Formula, Symmetry, Theory, Result
monoclinic CsZn4(BO3)(PO4)2, No. 11, r2SCAN shifted to the HSE06 gap, "absorption threshold for vertical transitions at α = 1 μm⁻¹ 6.25 eV; calculated absorption onset relative to the band gap 0.78 eV; absorption threshold for vertical transitions at α = 10 μm⁻¹ 6.98 eV; linear absorption coefficient (direct transitions, 589 nm) 0.00 per μm; ideal solar conversion efficiency of a 0.5 micron thick PV cell without phonon-assisted absorption 0.0 %"
Hf2NiPt9, P4/mmm, r2SCAN, ⟨q_Bader⟩(Hf) 2.00 e; ⟨q_Bader⟩(Ni) 0.61 e; ⟨q_Bader⟩(Pt) -0.51 e
orthorhombic Rb2KCuO2, No. 58, r2SCAN + spin-orbit coupling, r2SCAN band gap with spin-orbit coupling 1.65 eV
orthorhombic CoUO4, No. 74, r2SCAN+U, mean Co spin moment together with the spin it induces in its surroundings 3 μ_B
monoclinic Ta4W2Al3C3, No. 15, r2SCAN, cell volume per atom 13.9 Å³/atom
monoclinic CaMgSi2O6, No. 15, r2SCAN, d_NN(Si–O) 1.60 Å; d_NN(Mg–O) 1.94 Å; d_NN(Ca–O) 2.27 Å
monoclinic La2Ni2O5, No. 15, GW (G₀W₀@r2SCAN), calculated E_g^dir 2.24 eV; calculated band gap in the presence of spin-orbit coupling 2.23 eV; quasiparticle weight at the valence band maximum 0.66; Z_CBM 0.67
trigonal Ba4Cr2US9, No. 150, r2SCAN+rVV10, n-type DOS effective mass 9.1 m0; electron effective density of states (Nc) at 300 K 6.9e+20 cm^-3; energy offset of the next same-spin conduction band 0.20 eV; hole DOS effective mass 7.9 m0; effective density of states in the valence band at 300 K 5.6e+20 cm^-3; spacing between the uppermost valence band and the next one of like spin 0.00 eV
beta-NaFeO2-type ZnGeN2, -, r2SCAN, n(N 2p) per atom summed over filled states 4.5; VBM-referenced center of mass of the occupied N 2p partial DOS -3.14 eV
trigonal Mg2ZnO3, No. 164, r2SCAN, shear modulus μ 104 GPa; modulus of elasticity in tension 261 GPa; Poisson's ratio ν 0.25; D_calc 4.75 g/cm3; modulus of hydrostatic compression 175 GPa; universal elastic anisotropy index 0.46
monoclinic ErScO2Se, No. 11, r2SCAN, n-type DOS effective mass 1.3 m0; electron effective density of states (Nc) at 300 K 3.9e+19 cm^-3; energy difference between the first and second conduction bands 0.00 eV; m_h* 0.75 m0; hole DOS effective mass 1.9 m0; effective density of states in the valence band at 300 K 6.7e+19 cm^-3
Sr2Au3P, Pmm2, r2SCAN, ⟨V_Bader⟩(Sr) 18.8 Å3; ⟨V_Bader⟩(Au) 28.7 Å3; ⟨V_Bader⟩(P) 24.1 Å3